DFT results

Calculations on the (100) surface plane of Na4GaI5 (C2/m) (6.6 Å slab) with SCAN yield an electron affinity of 2.29 eV.

Calculations on the (110) surface of Pt5Cu (C2/m) (8.0 Å film) with SevenNet-l3i5 (machine-learned potential) yield a surface energy of 1.46 J/m².

With MACE-MPA-0 (machine-learned potential), we obtain for the (110) surface plane of Ti2Pd2AlSb (I-42d) (4.3 Å slab) a surface energy of 1.21 J/m².

Calculations on Pb3Cd3S4Se2 (Cm) with r2SCAN-L yield a theoretical widest gap near the Fermi level of 1.288 eV and a theoretical gap between filled and empty levels of 1.288 eV.

Calculations on an atomically thin sheet of ZrPt2S2Se4 (Cm) (4 ML) with PET-MAD-S 1.6+D3(BJ) (machine-learned potential) yield a cleavage energy of 0.47 J/m².

Calculations on TiPt3Si6 (P3m1) with GGA-PBEsol (remark: without LO-TO splitting) yield a top optical phonon of 370 cm⁻¹.

Calculations on TiBi4 (C2/c) with PET-MAD-S 1.6 (machine-learned potential) yield a volume of 29.0 Å³ per atom.

Calculations on a N_O center (site 8 of 8) in ordered Hf0.5Ti0.5SiO4 (Pm) (substitution level 1/32) with MACE-MPA-0 (machine-learned potential) yield a substitution energy of 4.63 eV.

With GGA-PBEsol, we obtain for CaNi5 (P6/mmm) a density of states within about 0.4 eV of the Fermi level of 1.477 states/eV per atom, a spin polarisation near the Fermi level of -37.72 % and a largest spin moment on one atom of 0.483 μB.

Calculations on Ba2Nb2O7 (C2/m) with r2SCAN+rVV10 yield an energy of formation of -3.09 eV per atom.

Calculations on CaLa4N4 (I4/m) with v2-sregTM yield a density of states within about 0.2 eV of the Fermi level of 0.563 states/eV per atom.

With rVV10, we obtain for HfNb2Te6 (C2/m) a volume of 28.5 Å³ per atom.

Calculations on an atomically thin sheet of SiTe (P-3m1) (2 ML) with r2SCAN+rVV10 yield a density of states within about 0.2 eV of the Fermi level of 0.117 states/eV per atom.

With PET-MAD-S 1.6 (machine-learned potential), we obtain for the (001) surface plane of Au6Ag5In (Immm) (12.2 Å slab) a surface energy of 1.07 J/m².

With GGA-PBEsol, we obtain for the (010) surface plane of Ta5Co (Cmmm) (19.9 Å slab) a work function of 4.71 eV.

Calculations on Ir5RhAl6 (Cmmm) with r²SCAN yield a lattice constant a of 4.232 Å, a lattice constant b of 12.70 Å, a lattice constant c of 5.973 Å, a density of 12.69 g/cm³, a mean distance to the nearest neighbour of 2.584 Å and a shortest distance between two atoms of 2.580 Å.